compound & space group & case & functional & remark & result \\
\hline
CoAl & Pm-3m & chlorine trapped by the cobalt vacancy, Cl adjacent to 8 Al and 5 Co, including the cost of creating the Co vacancy, relative to gas-phase Cl2 and pure cobalt & RPBE on rescaled r2SCAN geometries & not checked against measurements; run without spin, though r2SCAN would give the crystal moments & solution energy without ZPE correction 4.47 eV; dissolution energy with r2SCAN zero-point correction 4.49 eV \\
isolated neutral Cu–Hf atom pair & - & lowest state found, head-on (180° c.m. scattering), c.m. energies & scalar-relativistic LDA & not checked against measurements & distance of closest approach at 300 eV 0.852 Å; distance of closest approach at 1000 eV 0.645 Å; distance of closest approach at 3000 eV 0.4712 Å \\